{"compound": "tetragonal EuRhAl4Si2", "space_group": "P4/mmm", "system": "Ir dopant on a Rh site (IrRh), on 1 of 4 sublattice sites", "method": "WC", "N(E) within ~0.4 eV of EF [states/eV per atom]": 0.514, "spin polarisation near the Fermi level [%]": 50.71, "net magnetic moment of the simulation cell (spin only) [Bohr magnetons]": 27.32, "maximum site-projected spin moment [Bohr magnetons]": 6.661}
{"compound": "trigonal CsGeO6I", "space_group": "P312", "system": "neutral interstitial I (I_i), 27-atom cell, μi = μi(pure element)", "method": "DFT (LDA)", "remark": "doubtful: it includes the strain energy of another functional's geometry", "ΔEf [eV]": 1.18}
{"compound": "tetragonal Ba2CuBiO6", "space_group": "I4/mmm", "system": "Cd dopant on a Cu site (CdCu), on 1 of 4 sublattice sites", "method": "DFT (r2SCAN)", "remark": "doubtful", "net magnetic moment of the simulation cell (spin only) [Bohr magnetons]": 0.057, "maximum site-projected spin moment [Bohr magnetons]": 0.017}
{"compound": "trigonal HfZrCTe", "space_group": "P-3m1", "system": "Ti dopant on a Hf site (TiHf), on 1 of 8 sublattice sites", "method": "BEEF-vdW", "N(E) within ~0.4 eV of EF [states/eV per atom]": 0.284}
{"compound": "trigonal Mg3RhCu2", "space_group": "P-3m1", "method": "r²SCAN+D3(BJ)-ATM", "cell volume per atom [Å³/atom]": 14.8}
{"compound": "tetragonal Y2Au2Bi", "space_group": "P4/mbm", "method": "DFT (r2SCAN)", "N(E) within ~0.2 eV of EF [states/eV per atom]": 0.493}
{"compound": "TiNb", "system": "slab cut parallel to the (110) plane, thickness ≈ 10 Å, Ga substituted for the outermost Nb", "method": "DFT (LDA)", "N(E) within ~0.2 eV of EF [states/eV per atom]": 1.223}
{"compound": "tetragonal ordered Cs0.5Li0.5I", "space_group": "P4/nmm", "system": "neutral vacancy on the Li sublattice (VLi), 64-atom cell, μi = μi(pure element)", "method": "AM05", "remark": "doubtful: it includes the strain energy of another functional's geometry", "ΔEf [eV]": 3.03}
{"compound": "BaNiPtP3", "space_group": "P21/c", "method": "WC", "remark": "doubtful: it includes the strain energy of another functional's geometry", "energy relative to the composition-weighted average of BaPt2P3 and BaNi2P3 in their P21/c forms [meV atom⁻¹]": 29.04}
{"compound": "trigonal SnTe2", "space_group": "P-3m1", "system": "(0001) slab, 11.4 Å thick layer", "method": "MS-PBEl", "remark": "doubtful: it includes the strain energy of another functional's geometry", "γ_surf [J/m²]": 0.05}
{"compound": "cubic Li3SrTa4O12", "space_group": "Im-3", "system": "Zn dopant on a Li site (ZnLi), on 1 of 6 sublattice sites", "method": "r²SCAN+D3(BJ)-ATM", "N(E) within ~0.4 eV of EF [states/eV per atom]": 0.175}
{"compound": "trigonal Ga4NP2As", "space_group": "P3m1", "system": "(11-20) slab, 9.3 Å thick layer", "method": "DFT (LDA)", "remark": "doubtful: it includes the strain energy of another functional's geometry", "γ_surf [J/m²]": 0.44}
{"compound": "keithconnite (Pd20Te7)", "system": "Sn dopant on a Pd site (SnPd) (site 1 of 4), on 1 of 20 sublattice sites", "method": "PBEsol+DMFT", "maximum long-time d-shell magnetic moment in the paramagnetic phase [Bohr magnetons]": 0.023, "instantaneous d-shell moment (maximum over sites) [Bohr magnetons]": 0.688}
{"compound": "W6IrCo", "space_group": "Pm-3", "system": "Au substituting for Ir, 1 in 4", "method": "DFT (r2SCAN)", "remark": "doubtful: it includes the strain energy of another functional's geometry", "ΔE_sub [eV]": 1.62}
{"compound": "Mg9Si5", "space_group": "P63/m", "method": "rVV10", "remark": "doubtful: it includes the strain energy of another functional's geometry", "enthalpy of formation [eV per atom]": -0.07}
{"compound": "Y3PSe2", "system": "slab cut parallel to the (10-10) plane, around 14 Å thick, {211} surface in the parent cubic setting", "method": "MS-B86bl", "N(E) within ~0.2 eV of EF [states/eV per atom]": 0.387}
{"compound": "orthorhombic BeZnS2", "space_group": "Pmn21", "system": "(110) slab, 9.7 Å thick layer", "method": "DFT (PBEsol)", "EA [eV]": 3.67}
{"compound": "HfZr2SnSe8", "space_group": "P-3m1", "system": "Ga substituting for Sn, 1 in 4", "method": "rMS-RPBEl", "remark": "doubtful: it includes the strain energy of another functional's geometry", "ΔE_sub [eV]": 0.75}
{"compound": "Li8TeSe3O16", "space_group": "P2", "system": "neutral Li vacancy (site 2 of 5), 28-atom cell", "method": "WC", "calculated energy gap between occupied and unoccupied states [eV]": 0.000}
{"compound": "monoclinic Al2Si2SO5", "space_group": "Cm", "method": "DFT (LDA)", "remark": "doubtful", "direction-averaged hole mass mh (harmonic mean) [m0]": 1.998}
{"compound": "La6SiGe2Se3", "space_group": "P-1", "system": "Sb substituting for Ge, 1 in 6", "method": "optB88-vdW", "remark": "doubtful: it includes the strain energy of another functional's geometry", "ΔE_sub [eV]": -0.87}
{"compound": "orthorhombic Ba3Pb5", "space_group": "Cmcm", "system": "(110) slab, 14.0 Å thick layer", "method": "DFT (PBEsol)", "N(E) within ~0.2 eV of EF [states/eV per atom]": 0.543}
{"compound": "orthorhombic In4AlP4Sb", "space_group": "Imm2", "system": "(100) slab, 8.4 Å thick layer", "method": "hybrid DFT (HSE06)", "average nearest-neighbor distance [Å]": 2.507, "z_max − z_min of the slab's atomic positions [Å]": 7.502, "minimum interatomic distance [Å]": 2.336}
{"compound": "Ta7NbC4", "space_group": "P3m1", "system": "neutral Ta vacancy (site 7 of 7), 48-atom cell, from the pure elements", "method": "DFT (r2SCAN)", "ΔEf [eV]": 5.29}